Simulation summary

a learned potential, Reuss's bound at 300 K, on a structure that the potential relaxed and DFT didn't gives rock salt BaSe (Fm-3m) a bulk modulus in the Reuss approximation at 300 K computed with a machine-learned force field of 40.1 GPa. Experiment gives it a bulk modulus of 41.5 GPa.
PET-OMat, Reuss's bound at 300 K (on a structure that the potential relaxed and DFT didn't) predicts that Al2As7La6 (R-3) has a bulk modulus in the Reuss approximation at 300 K computed with a machine-learned force field of 65 GPa.
a learned potential, Reuss's bound at 300 K, on a structure that the potential relaxed and DFT didn't predicts that RbKPtC2 (P21/m) has a bulk modulus in the Reuss approximation at 300 K computed with a machine-learned force field of 27.8 GPa.
a learned potential, Reuss's bound at 300 K, on a structure that the potential relaxed and DFT didn't gives Fe2O12Sb3V (I41md) a bulk modulus in the Reuss approximation at 300 K computed with a machine-learned force field of 210.9 GPa.
PET-MAD, Reuss's bound at 300 K, on a structure that the potential relaxed and DFT didn't predicts that ThGeF8 (Cm) has a bulk modulus in the Reuss approximation at 300 K computed with a machine-learned force field of 36.3 GPa.
PET-OMAD, Reuss's bound at 300 K (on a structure that the potential relaxed and DFT didn't) gives CdHgN8P4 (P-4) a bulk modulus in the Reuss approximation at 300 K computed with a machine-learned force field of 167 GPa.
a learned potential, Reuss's bound at 300 K, on a structure that the potential relaxed and DFT didn't predicts that Zr3In (Pm-3m) has a bulk modulus in the Reuss approximation at 300 K computed with a machine-learned force field of 101.8 GPa.
PET-OMAD, Reuss's bound at 300 K (on a structure that the potential relaxed and DFT didn't) gives FMoO5Sb (Cc) a bulk modulus in the Reuss approximation at 300 K computed with a machine-learned force field of 74 GPa.